According to PBEsol, Li2CdI4 [C2/m] (remark: without LO-TO splitting) has a maximum zone-center phonon frequency (no LO-TO splitting) of 314 cm-1.

At the PBEsol level, tetragonal niobium oxide arsenate [P4/n] (remark: doubtful: two programs disagree under PBEsol) shows a directionally averaged lattice thermal conductivity κ_L at 300 K of 8.216 W/m·K, a phonon thermal conductivity perpendicular to the c-axis at 300 K of 9.500 W/m·K and a Tr(κ_L)/3 at 300 K with zero isotopic mass variance of 8.223 W/m·K.

According to MS0, MnFe2Si [Fm-3m] has a density of states within about 0.2 eV of the Fermi energy of 0.892 states/eV per atom, a mean carrier speed at the Fermi energy of 1.439 10⁵ m/s, a spin polarisation of the electronic states near the Fermi level of 99.99 % and a largest local spin magnetic moment μ_spin of 2.446 μ_B.

According to r2SCAN, rhombohedral Mo6Ta [R-3m] has an average volume per atom of 15.9 Å³/atom.

At the r2SCAN level, tetragonal GaAgSi5 [P4/mmm] shows a density of states within about 0.2 eV of the Fermi energy of 0.340 states/eV per atom.

According to PET-MAD-S 1.6+D3(BJ) (machine-learned potential), cubic ZnPbCs2F6 [Fm-3m] has a heat of formation of -2.81 eV atom⁻¹.

According to rev-vdW-DF2, rhombohedral SnPb2Cl6 [R-3m] has a heat of formation of -1.23 eV atom⁻¹.

At the PBEsol level, orthorhombic YCuSrS3 [Cmcm] shows a lowest ω_opt(Γ) (< 0 if imaginary) of 59.74 cm-1, an orientationally averaged electronic relative permittivity ε_r,∞ of 6.945 and a direction-averaged n(0) of 2.635.

According to HISS, tetragonal Ni2HfSi3 [P-4m2] has a lowest ω_opt(Γ) (< 0 if imaginary) of 120.2 cm-1.

At the HSE06 level, NbRh2Al3 [P4/mmm] (-2% biaxial strain in the (001) plane) shows an elastic strain energy of 10.46 meV/atom and an average of the two in-plane principal stresses (tension taken as positive) of -6.092 GPa.

At the r2SCAN level, PbSn2ZnSeS3 [Cm] shows a highest Γ-point phonon frequency of the simulation cell of 314.8 cm-1 and a mixing energy relative to PbSn2ZnS4 and PbSn2ZnSe4 in the Cm structure of -0.175 meV/atom.

At the HSE06+BSE level, orthorhombic SnHfO4 [Cmmm] (-4.5% biaxial strain in the (001) plane) shows a refractive index at λ = 589 nm from the Bethe–Salpeter equation of 2.068.

At the PBEsol level, rhombohedral PbIn2CaBr6 [R3] (-3% uniaxial strain along [0001]) shows a calculated E_g (direct) of 2.782 eV.

According to N12-SX, orthorhombic Al3GaP3N [Amm2] has a calculated E_g (direct) of 0.457 eV.

At the HSE06 level, tetragonal Zn2HfGe [P4/mmm] shows an elastic stiffness coefficient c13 of 68.28 GPa, an elastic stiffness coefficient c33 of 154.0 GPa, an elastic stiffness coefficient c44 of 62.76 GPa, a Poisson's ratio (Hill) of 0.266, a longitudinal wave velocity of the polycrystalline aggregate of 4.408 km s⁻¹ and a v_t (polycrystal) of 2.488 km s⁻¹.

According to PBEsol, tetragonal SnHg2CdTe4 [I-4] has a lowest ω_opt(Γ) (< 0 if imaginary) of 15.56 cm-1.